Ge6SiC (space group Cm), (010) surface, 9.4 Å film / DFT-r2SCAN / VBM depth below vacuum: 4.7 eV
SiSn (space group C2), (100) surface, 8.5 Å film, hydrogen-capped / DFT-PBEsol / VBM depth below vacuum: 4.9 eV
MgTi3O6 (space group R-3), (11-20) surface, 10.3 Å film / DFT-HSE06 / VBM depth below vacuum: 4.8 eV
LiBa2CuP2(11-20) slab (space group P-6m2), 8.6 Å slab / HISS / VBM depth below vacuum: 3.4 eV
Cu2SiS2Se(010) slab (space group Imm2), 11.0 Å slab / mBEEF / VBM depth below vacuum: 4.8 eV
CuGa2AsTe2, (100)-oriented slab, ≈10-Å-thick layer with the outermost As substituted by Bi, indices in the ordered crystal's lattice basis / DFT-HSE06 / VBM depth below vacuum: 4.2 eV
HoH2O2Cl(010) slab (space group P21/m), 3.6 Å slab / HLE17 / VBM depth below vacuum: 8.5 eV
Lu2ZrO5, (001)-oriented slab, ≈11-Å-thick layer with the outermost Lu substituted by Y, indices in the ordered crystal's lattice basis / DFT-PBEsol / VBM depth below vacuum: 4.4 eV
CrSCl (space group Pmmn), isolated sheet, 2 monolayers / HSE12 / VBM depth below vacuum: 7.7 eV
CdInAsS(11-20) slab (space group R3m), 6.3 Å slab / DFT-PBEsol / VBM depth below vacuum: 5.4 eV
SrAuP (space group P63/mmc), (11-20) surface, 4.3 Å film / DFT-r2SCAN / VBM depth below vacuum: 3.6 eV
NaICl2(10-10) slab (space group P63/mmc), 15.2 Å slab / MS0 / VBM depth below vacuum: 6.4 eV
BaZrO3(11-20) slab (space group R-3c), 5.9 Å slab / DFT-r2SCAN / VBM depth below vacuum: 4.9 eV
Tl2ZrSe3(010) slab (space group P21/m), 6.0 Å slab / DFT-PBEsol / VBM depth below vacuum: 5.4 eV
SrO2 (space group Cmcm), (100) surface, 10.3 Å film / DFT-PBEsol / VBM depth below vacuum: 4.0 eV
CaMg5Se6(010) slab (space group C2/m), 17.6 Å slab / N12 / VBM depth below vacuum: 4.7 eV